Crystal  Space group  Case  Functional  Remark  Result
Si$_{0.5}$Ge$_{0.5}$(100)-(2×1):Cl (1 Cl per dimer atom)  -  reaction Cl* + Si2H6 → SiH3* + SiH3Cl, 1.22 nm² supercell, gas pressure 10 Pa  transition-state theory on rev-vdW-DF2//r²SCAN+rVV10  this method missed its lab check on sticking probabilities; a lower, reacted state exists; one random arrangement of the alloy; with estimated vibrations  log10 of the net turnover frequency in s⁻¹ at 150 °C, neglecting competing reactions -16.9; log10 of the net turnover frequency in s⁻¹ at 250 °C, neglecting competing reactions -13.6; log10 of the net turnover frequency in s⁻¹ at 350 °C, neglecting competing reactions -11.3; log10 of the net turnover frequency in s⁻¹ at 450 °C, neglecting competing reactions -9.6
Ge–H bond cleavage in the germanium cluster model GeH(GeH$_{3}$)$_{2}$-H by OH⁻ in aqueous solution  -  1 further explicit water, etchant at 1 mol/L, an alternative to the lowest path found, direct path with no adduct  LC-ωPBE-D3(BJ)/SMD//B3LYP-D4  this method missed its lab check; with so few waters the separated reactants lie too high, so the etchant seems too reactive; ωB97M-V's barriers for Ge and SiGe are far above those from measured etch rates  overall free-energy barrier ΔG‡ (25 °C, largest climb from the reactants or any earlier minimum) 117.2 kJ/mol
Sc1 Si1  Cmcm  (010) surface, outer planes as cut: Sc/Sc/Si/Si at depths of 0.0/2.2/2.8/4.4 Å, axes: 4.0 × 9.9 × 3.7 Å  RPBE//rev-vdW-DF2  not checked against measurements  work function Φ 2.7 eV
bare Ir(111)  -  C atom (in C14H17Ru; bonded to H, 2 C and Ru, and to Ir of the surface) of the adsorbed product of the step Ru(EtCp)2 → C14H17Ru* + H* (Ru(EtCp)2 dissociates at a C-H bond of an ethyl's CH3), coverage 0.98 per nm²  r²SCAN+rVV10  the product may have lower forms  length of the C–H bond 1.14 Å; bond length d(C-C) 1.46 Å; length of the C–Ru bond 2.21 Å; length of the C-Ir bond to the substrate 2.25 Å; vertical distance above the highest heavy atom of the adsorbate-free surface 2.3 Å
gaseous TaCl2(OEt)  -  name: dichloro(ethoxo)tantalum  ωB97X-D3(BJ)  -  Hirshfeld partial charge on tantalum 0.38 e; partial charge per Cl atom (Hirshfeld) -0.17 e; net charge on the OC2H5 ligand from Hirshfeld population analysis -0.05 e
amorphous SiOₓ with x = 1.5 (modelled as Si44O66)  -  reaction Si-Si + H2O → Si-OH + H-Si of one molecule with one Si-Si bond, at one 2.31 Å bond picked as typical, with the attacked Si bonded to 1 O and 3 Si, and the leaving Si to 3 O and 1 Si at angles of 105°, 111° and 116° to the bond  rev-vdW-DF2 on r²SCAN+rVV10 geometries  the same calculation in r2SCAN+rVV10 missed its lab check on reaction energies; the glass is a bond-switching model  energy of the product minus that of the free molecule plus the empty glass -0.21 eV
alpha-quartz SiO$_{2}$  P3$_{2}$21  nitrogen atom occupying an oxygen lattice site complexed with a phosphorus atom occupying a silicon lattice site (NO–PSi), charge -1, spin 1/2, about C1 symmetry, nucleus: Si with 4 O at 1.60 to 1.63 Å, 2.98 Å from the atom with the most spin  PBEsol on HSE06 geometries  this charge is never the stable one  N↑ − N↓ in the atom's Voronoi cell 0.005 electrons
HfO$_{2}$/SiO$_{2}$ on Si$_{0.75}$Ge$_{0.25}$(001) pseudomorphically strained to Si  -  model's 2 Si atoms bonded to two O, one Ge and one Si in the Si0.75Ge0.25 in a stack  PBEsol on HSE06 geometries  atoms' shifts narrowly missed their lab check; one small model of the interface; the alloy is an ordered stand-in; the frozen core made Si's shifts 12% too large in test molecules  ⟨ΔE$_{B}$⟩ of Si 2p (initial state, zero at the mean line inside the Si$_{0.75}$Ge$_{0.25}$) 0.91 eV; lowest initial-state Si 2p BE shift with respect to the average line position in the Si$_{0.75}$Ge$_{0.25}$ interior 0.66 eV; maximum Si 2p BE shift in the initial-state approximation, referenced to the mean BE inside the Si$_{0.75}$Ge$_{0.25}$ 1.16 eV
an extra Ni atom in hydrogenated amorphous silicon nitride (SiN:H) with 20% H  -  charge +1, Fermi level at mid-gap, mean over cells' lowest sites  PBEsol on r²SCAN geometries  not checked against measurements; the glass is a bond-switching model  incorporation energy with respect to bulk Ni 1.82 eV; solution energy (atomic Ni reference) -3.64 eV
β-Si$_{3}$N$_{4}$  -  germanium atom occupying a silicon lattice site complexed with hydrogen at an interstitial site (Ge$_\text{Si}$–H$_\text{i}$), charge 0, spin 1/2, about Cs symmetry, nucleus: Ge with 3 N at 1.85 to 1.88 Å, part of the defect and with the most spin  HSE06  this charge is never the stable one; the isotropic part lacks core polarization  principal HFCC A(⁷³Ge), smallest in magnitude -530 MHz; ⁷³Ge A-tensor principal component (second largest in magnitude) -530 MHz; largest-magnitude principal value of the ⁷³Ge hyperfine tensor -595 MHz
oxygen vacancy near the SiO$_{2}$/Si(001) interface  -  0.0 Å into the Si from interface 1, total charge 0, reaction: Si-Si + HF → Si-F + H-Si  HISS  one path at one site in one model; an end point may not be fully relaxed; the reactants have a lower arrangement; not checked against measurements  initial-state energy relative to the isolated neutral site and gas-phase HF 0.08 eV
SiMe4 adsorbed on bare AlN(10-10)  -  molecularly adsorbed at 1.08 per nm²  ωB97M-V//r²SCAN+rVV10  not checked against measurements; at best metastable, as a reacted form is lower in r2SCAN+rVV10  adsorption energy E$_{ads}$ (negative = exothermic) -1.02 eV
2-cation-layer free-standing R3 HfO$_{2}$(111) slab  -  indexed using lattice constants 5.1 × 5.1 × 5.1 Å, uncoated, each face named for its polarity prior to relaxation  r²SCAN+rVV10  not checked against measurements; the film left that phase as it relaxed, and what it became depends on the search  layer-resolved ECoN, cation layer 1 from the positive (P+) polar surface 6.9; layer-resolved ECoN, cation layer 2 from the positive (P+) polar surface 6.9
CH$_{3}$CH(CH$_{2}$)CH$_{3}$* → CH$_{3}$C(CH$_{2}$)CH$_{3}$* + H* on Al/Ni-terminated NiAl(110)  -  -  r²SCAN+rVV10//rev-vdW-DF2  not checked against measurements  reaction energy at infinite separation of the adsorbed species -0.09 eV
amorphous TiO2 with 4.1 OH per nm²  -  reaction pyridine → C5H5N(H)* (in which the surface's O-H bond parts, with what it took from the surface in brackets), 1.46 nm² cell, gas at 10 Pa  transition-state theory on rev-vdW-DF2//r²SCAN+rVV10  this method missed its lab check on sticking probabilities; no saddle was found; one patch of a glass that a learned potential made  log10 of forward reaction events per site per second at 250 °C, disregarding the reverse reaction 4.4
low-density a-InGaZnO$_{4}$ model with ρ = 4.75 g·cm⁻³  -  In atom (bonded to 5 O; 3.30 Å from the defect) at an O vacancy holding two H (charge 0; as two H on metals; the missing O was bonded to 2 In, 1 Ga and 1 Zn; nearest metals Zn at 2.0 Å, Ga at 2.4 Å, In at 2.5 Å, In at 2.5 Å and Ga at 3.3 Å)  LAK on r²SCAN geometries  such values missed their lab check, which had only other elements; a learned potential made the glass  ¹¹⁵In nuclear quadrupole coupling constant (C_Q) 200 MHz
aqueous cleavage of the Si-O bond of Si(OH)-O at a corner of the cube Si8O12, whose other corners bear H (a cluster model of SiO2) by F⁻  -  3 added explicit waters, c(etchant) = 1 mol/L, along the associative path  ωB97M-V/SMD//B3LYP-D4  this method missed its lab check; B3LYP-D4 and ωB97M-V disagree, so the saddle may be misplaced  overall free-energy barrier ΔG‡ (25 °C, largest climb from the reactants or any earlier minimum) 122.1 kJ/mol; log10 of the pseudo-first-order Eyring rate constant per bond in s⁻¹ at 25 °C and 1 mol/L etchant -8.6; log_10 of the per-bond second-order Eyring rate constant (M⁻¹ s⁻¹) at 25 °C in the dilute limit -6.7
amorphous In-Ga oxide (In:Ga = 1:2)  -  Ga atom (neighbours O at 1.85, 1.86 and 1.86 Å; H at 1.53 Å; nearest metal Ga at 2.94 Å; 1.53 Å from the defect) at interstitial H (charge -1; as H on metal; nearest metals Ga at 1.5 Å, Ga at 2.1 Å, In at 2.8 Å, Ga at 2.8 Å and In at 2.9 Å)  r2SCAN  not checked against measurements; a learned potential made the glass; usually not the lowest form at this charge; without the cell's charged background, about 0.2 eV higher per unit of positive charge; with the core hole its sign may differ  Ga 1s XPS binding energy shift (initial-state approximation) referenced to the mean of all Ga sites in the defect-free film -0.28 eV; change in the atom's initial-state Ga 1s binding energy on introducing the defect -0.43 eV
H$_{3}$O⁺-assisted aqueous reaction of HF with the low-k SiOCH model cluster Si(CH$_{3}$)(OH)$_{2}$-OSiH$_{3}$ that breaks the Si–O bond  -  microsolvated by 3 additional H2O, c(preassociated etchant) = 1 mol/L, associative path  B3LYP-D4/C-PCM  this method missed its lab check  Gibbs free energy at 25 °C of the upper point relative to the lower point (points taken from the ωB97M-V barrier) 65.0 kJ/mol
wurtzite GaN in which Zn replaces 18.8% of the cations and 6.25% of the N sites are left vacant for charge compensation  -  zero stress, one Ga$_{39}$Zn$_{9}$N$_{45}$ special quasirandom structure (SQS)  PBEsol  not checked against measurements; the gap is narrow, which makes responses unsure  κ$_{⊥}$ (static, perpendicular to c, fixed strain) 10.48; ε$_{∥}$(0) for E ∥ c at fixed strain 11.72
Ru (0001), bare  -  reaction MoCl5 → MoCl4* + Cl* at a full inhibitor layer of butylphosphonic acid (bound by BuPO3H2 → PC4H10O3* + ½ H2; 5.7 per nm²), less one molecule per cell,, in-plane cell area 1.57 nm²  rev-vdW-DF2//r²SCAN+rVV10  not checked against measurements; includes a rearrangement of the surface; its electronic state is in doubt; other bonds change too; the inhibitors move aside, over an unknown barrier; the reference layer relaxed to a lower form  final-state energy with products adsorbed, relative to reactants at infinite separation -2.82 eV
Mo (110), bare  -  reaction [S]* + Mo(CO)6 → [S]Mo(CO)5* + CO at a full inhibitor layer of hexanethiol (bound by HexSH → C6H13* + S* + ½ H2; 2.6 per nm²), 1.54 nm² supercell, gas pressure 10 Pa  transition-state theory on optB88-vdW//r²SCAN+rVV10  not checked against measurements; an unconfirmed saddle; with estimated vibrations  log10 of the forward rate constant from the adsorbed state (s⁻¹) at 250 °C 1.6
an adlayer of atomic O on Ni/Si-terminated NiSi(010) (axes b < a < c)  -  1.16 nm² cell  harmonic free energies on RPBE//rev-vdW-DF2  not checked against measurements; rough, and ignores reactions; a lower bound, as no denser layer was counted  equilibrium surface coverage at 200 °C under 10 Pa of O$_{2}$ 17.3 per nm²; equilibrium surface coverage at 300 °C under 10 Pa of O$_{2}$ 17.3 per nm²; equilibrium surface coverage at 400 °C under 10 Pa of O$_{2}$ 17.3 per nm²
reaction of H$_{2}$O with SiH(SiH$_{3}$)(OSiH$_{3}$)$_{2}$ in water to give SiH(OH)(OSiH$_{3}$)$_{2}$ and SiH$_{4}$  -  un-ionized molecules at 1 M in pure water, without explicit solvation  PBE0-D3(BJ)/SMD//B3LYP-D4  checked against only a few measurements  ΔG of reaction (25 °C) -111.3 kJ/mol
aqueous Si(OH)$_{2}$F-OSi(OH)$_{3}$ + OH⁻ reaction (Si–O cleavage, SiO$_{2}$ cluster model)  -  3 added explicit waters, c(etchant) = 1 mol/L, along the associative path  DLPNO-CCSD(T)/CBS//B3LYP-D4 plus ωB97M-V/SMD solvation  this method missed its lab check; the change with temperature is unreliable  log10 of the pseudo-first-order Eyring rate constant per bond in s⁻¹ at 80 °C and 1 mol/L etchant 6.2
wurtzite AlN with Ga on 8.33% of the cation sites  -  stress-free, one quasi-random Al44Ga4N48 cell, single domain  LDA  the same calculation in r2SCAN+rVV10 missed its lab check  piezoelectric modulus d$_{33}$ 5.4 pm/V; piezoelectric modulus d$_{31}$ -2.3 pm/V; piezoelectric modulus d$_{15}$ -3.2 pm/V; d$_{33,f}$ with in-plane substrate clamping, along c 4.09 pm/V
vacuum-separated ZrO$_{2}$ (110) slab containing 4 cation planes and constructed from the tetragonal structure (space group P42/nmc)  -  indexed with a = 3.6 Å, b = 3.6 Å, c = 5.2 Å, 2 × (O → 2 F) per 26 Å² surface cell on each side  r²SCAN+rVV10  not checked against measurements; the film left that phase as it relaxed, and what it became depends on the search; the k-mesh can miss a band edge  mean IE of the two faces 7.83 eV; electron affinity χ (two-surface average) 3.41 eV; theoretical E$_{g}$ (counting any surface states) 4.4 eV
antipolar orthorhombic (Pbca) ZrO$_{2}$ doped with 6.25 cat.% Al, charge-compensated by oxygen vacancies on 1.56% of the O sites  -  polar-phase (001) in-plane lattice, ε$_{∥}$ = -2%, this phase in its lowest-energy epitaxial orientation, single quasirandom Zr$_{30}$Al$_{2}$O$_{63}$ supercell  HSE06 on r²SCAN+rVV10 geometries  not checked against measurements  highest occupied state relative to that of the polar Pca2_1 film (anion alignment) -0.10 eV; conduction band edge relative to that of the polar Pca21 film, with levels aligned at the anions -0.06 eV
AlMe2(OiPr) adsorbed on Si(100)-(2×1), with one H on each dimer atom  -  coverage 0.85 per nm², reacted: its O on 1 Si, its Al on 1 Si, inserted into a surface bond, and in the surface 1 Si-Si bond opened  rev-vdW-DF2//r²SCAN+rVV10  not checked against measurements; counts from the monomer, though the vapour can be largely dimers; other products may be lower  reaction energy for chemisorption from the gas, with reaction at the surface (negative = exothermic) -0.91 eV
amorphous MoO$_{3}$ with 4.1 × 10¹⁴ OH/cm² (model of Mo native oxide)  -  reaction O-H* + hexyne → O-(hexyne·H)* (hexyne = 3-hexyne), 1.46 nm² supercell, gas pressure 10 Pa  transition-state theory on rev-vdW-DF2//r²SCAN+rVV10  this method missed its lab check on sticking probabilities; a structure isn't fully relaxed; one patch of a glass that a learned potential made; the product can fall back, so it assumes a further step that takes 1 s  log10 of the net turnover frequency in s⁻¹ at 150 °C, neglecting competing reactions -4.1; log10 of the net turnover frequency in s⁻¹ at 250 °C, neglecting competing reactions -3.5; log10 of the net turnover frequency in s⁻¹ at 350 °C, neglecting competing reactions -3.0; log10 of the net turnover frequency in s⁻¹ at 450 °C, neglecting competing reactions -3.8
amorphous phase of In-Ga-Zn-O with 5:1:6 cation stoichiometry  -  In atom (bonded to 5 O; 2.49 Å from the defect) at an O vacancy holding two H (charge +2; as one H on metal and a hydroxyl; the missing O was bonded to 3 In; nearest metals In at 2.0 Å, In at 2.3 Å, In at 2.6 Å, In at 2.9 Å and In at 3.3 Å)  r2SCAN  such values missed their lab check, which had only other elements; a learned potential made the glass  ¹¹⁵In nuclear quadrupole coupling constant (C_Q) 209 MHz; quadrupolar asymmetry parameter η$_{Q}$ 0.82
gas-phase reaction Ta(NMe2)5 → Ta(NMe2)4 + NMe2  -  -  a collision-limit estimate on r²SCAN-D4//PBE0-D3(BJ)  not checked against measurements  log₁₀ of the upper-bound high-pressure-limit rate coefficient in s⁻¹ at 200 °C -8.7; log₁₀ of the upper-bound high-pressure-limit rate coefficient in s⁻¹ at 300 °C -3.6; log₁₀ of the upper-bound high-pressure-limit rate coefficient in s⁻¹ at 400 °C -0.1